DFT-r2SCAN run on BaNiTiS₃ [No. 63] finished: EFG Vzz (Ba) = 8.85 ×10²¹ V/m², ηQ(Ba) = 0.72, Ba NQCC (absolute value) = 50.5 MHz, highest Ba NQR frequency = 27.4 MHz, EFG Vzz (Ni) = -0.30 ×10²¹ V/m², ηQ(Ni) = 0.58